Q: What does r2SCAN+rVV10 give for Rb₂Cr₂GeSe₆ (C2/m, #12)?
A: The hole mass (along a) is 0.55 m_e, the hole mass (along b) is 0.73 m_e and the hole mass (normal to the ab plane) is 34 m_e.

Q: What does r2SCAN+rVV10 give for In₂TeCl (Pmmn, #59)?
A: The plasma frequency is 3.34 eV, the rms Fermi velocity is 7.45 ×10⁵ m/s, the resistivity times mean free path is 35.1 ×10⁻¹⁶ Ω m², the lowest plasma frequency is 1.56 eV, the highest plasma frequency is 5.26 eV and the resistivity times mean free path along best axis is 15.3 ×10⁻¹⁶ Ω m².

Q: What does r²SCAN give for GaRhTaO₆ (P4₂nm, #102)?
A: The gap slope with pressure is -1.1 meV/GPa, the calculated gap slope with log volume is 0.26 eV, the calculated least direct gap slope with log volume is 0.09 eV, the log moment slope with log volume is 0.14 and the hydrostatic bulk modulus is 241 GPa.

Task: estimate the r²SCAN result for SrPt₅Au₇ (Imm2, #44).
Answer: field gradient Vzz (Sr) 1.45 ×10²¹ V/m², field gradient's asymmetry (Sr) 0.12, quadrupole coupling size (Sr) 10.7 MHz and highest NQR line (Sr) 1.78 MHz

Q: What does r²SCAN give for Ca2Ni6P3 (P-62m)?
A: The permittivity at 633 nm (ε1) is -4.4 and the permittivity at 633 nm (ε2) is 20.

Q: What does r²SCAN give for Y6MnGa2 (P-62m)?
A: The electrons per atom (filled shells, Ga 4p) is 2.6 and the band centre from the Fermi level (filled shells, Ga 4p) is -1.35 eV.

Task: estimate the r²SCAN result for NbW₃ (Immm, #71).
Answer: bulk modulus 281 GPa

Q: What does r²SCAN give for Rh2VIn (I4/mmm)?
A: The states at the Fermi level per eV per atom of its element (Rh 4d) is 0.39, the states at the Fermi level per eV per atom of its element (V 3d) is 1.00, the states at the Fermi level per eV per atom of its element (In 5s) is 0.025 and the states at the Fermi level per eV per atom of its element (In 5p) is 0.24.

Task: estimate the r2SCAN+U result for Li₅Cr₂V₅O₁₂ (P1, #1).
Answer: net moment 0.00 μB/atom

Task: estimate the r2SCAN+U result for Li₃Ni₂SbO₆ (C2/m, #12).
Answer: shear modulus 71.2 GPa, Young's modulus 179 GPa, Poisson ratio 0.26, density 5.27 g/cm³, hydrostatic bulk modulus 119 GPa and universal anisotropy index 1.2

Q: What does r²SCAN give for NaAsF₆ (sodium hexafluoroarsenate) (Fm-3m, #225)?
A: The electron density of states mass is 0.88 m_e, the effective density of conduction states at 300 K is 2.1e+19 per cm³, the distance to the next conduction band is 3.80 eV, the hole mass is 8.5 m_e, the hole density of states mass is 26 m_e and the effective density of valence states at 300 K is 3.4e+21 per cm³.

Task: estimate the HSE result for Ca₂MnV₂O₈·2H₂O (P-1, #2).
Answer: sizes of the largest moments within atomic spheres (Mn) 4.19 μB

Q: What does r²SCAN give for La₃Zr (I4/mmm, #139)?
A: The states at the Fermi level is 1.36 per eV per atom.

Q: What does r²SCAN give for the 121Sb Mössbauer spectrum of Fe4BiSb12 (Im-3)?
A: The isomer shift against InSb (Sb) is -1.08 mm/s, the quadrupole coupling (Sb) is 8.80 mm/s, the field gradient Vzz (Sb) is -20.1 ×10²¹ V/m² and the field gradient's asymmetry (Sb) is 0.73.

Q: What does r²SCAN give for La4RhIn12 (Im-3m)?
A: The states at the Fermi level is 0.33 per eV per atom.

Task: estimate the r²SCAN result for VCrMnSi (F-43m).
Answer: electrons per atom (filled shells, V 3d) 3.9, band centre from the Fermi level (filled shells, V 3d) -2.50 eV, electrons per atom (filled shells, Cr 3d) 5.4, band centre from the Fermi level (filled shells, Cr 3d) -2.35 eV, electrons per atom (filled shells, Mn 3d) 6.0 and band centre from the Fermi level (filled shells, Mn 3d) -2.41 eV

Task: estimate the r²SCAN result for PrCr₂Al₂₀ (Fd-3m, #227).
Answer: interband ε2 (0.5 eV) 165, interband ε2 (0.75 eV) 137, interband ε2 (1 eV) 96, interband ε2 (1.25 eV) 58, interband ε2 (1.5 eV) 42 and interband ε2 (2 eV) 29

Task: estimate the r²SCAN result for Ti₃Ir₂Zn₃ (P-62m, #189).
Answer: mean interband ε2 from 800 to 2500 nm 47

Q: What does r2SCAN+U give for grattarolaite (Fe3O3(PO4)) (R3m)?
A: The distance to the next valence band of its spin is 0.10 eV.

Task: estimate the r²SCAN result for Sr₄Pd₃Au (Pmm2, #25).
Answer: mean Bader basin volume (Sr) 20.9 Å³, mean Bader basin volume (Pd) 34.2 Å³ and mean Bader basin volume (Au) 35.9 Å³

Task: estimate the r²SCAN result for LaZn₇ (Immm, #71).
Answer: colour CIELAB (L*) 83, colour CIELAB (a*) -2, colour CIELAB (b*) 3 and colour CIELAB (C*) 4

Q: What does r²SCAN give for Y4CoGa3 (Pmm2)?
A: The field gradient Vzz (Co) is 4.39 ×10²¹ V/m², the field gradient's asymmetry (Co) is 0.04, the quadrupole coupling size (Co) is 44.6 MHz and the highest NQR line (Co) is 9.55 MHz.

Q: What does r2SCAN+rVV10 give for MgN₂I₂ (C2/m, #12)?
A: The energy of formation is -0.74 eV/atom.

Task: estimate the r²SCAN result for Lu3Ru2Pd (P4/mmm).
Answer: energy of formation -0.69 eV/atom